Calculated properties

Nb2SSeTe2 in P3m1, -0.5% biaxial strain in the (0001) plane | HISS+SOC | density of states within about 0.4 eV of the Fermi energy: 0.468 states/eV per atom
SrCaSnPbTe4 in No. 10, +1% uniaxial strain along [010] | WC | calculated band-gap energy: 1.2 eV
silver metasilicate in No. 19, -0.75% biaxial strain in the (001) plane | PBEsol | electron band mass: 0.57 m_0
Ti6AlSn in No. 25 | PBEsol+DMFT | largest persistent d-electron local moment in the paramagnet: 0.227 μ_B | largest instantaneous d-shell moment m_inst: 1.685 μ_B | quasiparticle mass enhancement 1/Z: 1.264